Simulation summary

Formula & Symmetry & System & Method & Remark & Electron effective mass m* [m_e] \\
\hline
HfSi5C6 & P3m1 & - & r2SCAN & - & 1.03 \\
γ-LiAlO₂ & - & -0.8% biaxial strain in the (001) plane & PBE & - & 0.46 \\
In2GaAlP4 & P-4m2 & -1% biaxial strain in the (001) plane & PBEsol & - & 0.12 \\
Al4PAs3 & Cm & - & LAK & doubtful & 0.39 \\
SnSi₁₁ & Cm, no. 8 & - & LDA & doubtful: the gap is so narrow that the bands may be inverted & 0.27 \\
K2Na2H4SeS3 & Cm & +4.5% shear strain between [100] and [010] & LAK & - & 0.38 \\
Ge₂NF & Pmn2₁, no. 31 & - & LDA & - & 0.17 \\
ScGa₄Al₃N₈ & Pm, no. 6 & - & LDA & - & 0.26 \\
Ba₂LaTaO₆ & C2/m, no. 12 & -2% biaxial strain in the (001) plane & PBEsol & - & 0.74 \\
CaCdCo₄O₈ & F4̄3m, no. 216 & - & PBEsol & - & 0.84 \\
NaBiS₂ & I4₁/amd, no. 141 & +2% biaxial strain in the (001) plane & PBEsol & - & 0.15 \\
BaSrZr₂O₆ & Fm3̄m, no. 225 & - & PBEsol & - & 0.48 \\